Q: What does DFT-r2SCAN give for ordered Ge0.5Si2.5N4 in I-4?
A: The m_e* is 0.68 m_0.

Experiment gives NiMnSb (C1b, F-43m) at ambient pressure a saturation moment per atom of 1.3 μB.
Q: What does DFT-r2SCAN give for half-Heusler NiMnSb (at 15 GPa)?
A: The net spin moment is 1.33 μB per atom.

Task: estimate the DFT-PBE result for rutile tin(IV) oxide in P42/mnm (at 5 GPa).
Answer: lowest optical phonon frequency at Γ (imaginary shown as negative) 89.82 cm^-1

Task: estimate the optB88-vdW result for Cr1 Mn3 O8 in C2/m (-0.8% uniaxial strain along [001]).
Answer: net spin moment 0.09 μB per atom